Computed values

We ran DFT-r2SCAN on As3Ga2In2P in P3m1 (uniaxially strained by +3.6% along [0001], zero transverse strain) and found that its mean distance to the nearest neighbour is 2.531 Å, its shortest distance from Ga to its first shell of neighbours is 2.492 Å and its longest distance from Ga to its first shell of neighbours is 2.519 Å.

When BaFBr in P-6m2 (on the lattice of BaFI) is calculated with DFT-r2SCAN, the mean distance to the nearest neighbour is 2.951 Å and the mean distance from the Br site to its 12 nearest neighbours is 3.673 Å.

We ran DFT-r2SCAN on α′-Ag3In (shear strain of +3.38% between the [001] and [110] directions) and found that its mean distance to the nearest neighbour is 2.926 Å, its shortest distance from In to its first shell of neighbours is 2.926 Å and its longest distance from In to its first shell of neighbours is 2.997 Å.

We ran DFT-r2SCAN on rock-salt cadmium oxide (+1.6% biaxial strain parallel to (001), zero out-of-plane strain) and found that its mean distance to the nearest neighbour is 2.353 Å, its shortest distance from O to its first shell of neighbours is 2.353 Å and its longest distance from O to its first shell of neighbours is 2.391 Å.

When MgPb2SSe2 in Imm2 (same cell size and shape as Pb2CdSSe2) is calculated with DFT-r2SCAN, the mean distance to the nearest neighbour is 2.859 Å and the mean distance from the Mg site to its 6 nearest neighbours is 2.841 Å.

We ran DFT-r2SCAN on the Rh-Cu compound RhCu5 in Cmmm (shear strain of +3.6% between the [100] and [001] directions) and found that its mean distance to the nearest neighbour is 2.513 Å, its shortest distance from Rh to its first shell of neighbours is 2.543 Å and its longest distance from Rh to its first shell of neighbours is 2.636 Å.

When hafnium digermanide (HfGe2) in Cmcm (+1.5% biaxial strain parallel to (001), zero out-of-plane strain) is calculated with DFT-r2SCAN, the mean distance to the nearest neighbour is 2.690 Å, the shortest distance from Hf to its first shell of neighbours is 2.784 Å and the longest distance from Hf to its first shell of neighbours is 3.181 Å.

When zinc-blende aluminum arsenide (+1.5% biaxial strain parallel to (001), zero out-of-plane strain) is calculated with DFT-r2SCAN, the mean distance to the nearest neighbour is 2.483 Å, the shortest distance from As to its first shell of neighbours is 2.483 Å and the longest distance from As to its first shell of neighbours is 2.483 Å.

We ran DFT-r2SCAN on TiFe4Pd in F-43m (on the lattice of ZrFe4Pd) (remark: doubtful) and found that its mean distance to the nearest neighbour is 2.587 Å and its mean distance from the Ti site to its 16 nearest neighbours is 2.906 Å.

We ran DFT-r2SCAN on Pt2Mo-type VNi2 in Immm (+1.6% biaxial strain in the (010) plane, other dimensions held) and found that its mean distance to the nearest neighbour is 2.519 Å, its shortest distance from Ni to its first shell of neighbours is 2.515 Å and its longest distance from Ni to its first shell of neighbours is 2.566 Å.

We ran DFT-r2SCAN on Rb3ReO4 in I-42m (on the lattice of Cs3ReO4) and found that its mean distance to the nearest neighbour is 2.264 Å and its mean distance from the Rb site to its 4 nearest neighbours is 2.995 Å.

We ran DFT-r2SCAN on lutetium monosilicide (LuSi) in Cmcm (same cell size and shape as ScSi) and found that its mean distance to the nearest neighbour is 2.588 Å and its mean distance from the Lu site to its 7 nearest neighbours is 2.827 Å.